Simulation summary

compound  space group  case  method  lattice thermal conductivity (a) [W/(m K)]  lattice thermal conductivity (b) [W/(m K)]  lattice thermal conductivity (c) [W/(m K)]
ZnH2Se2O8  P21/c  for T = 300 K  r2SCAN  1.9  1.9  1.3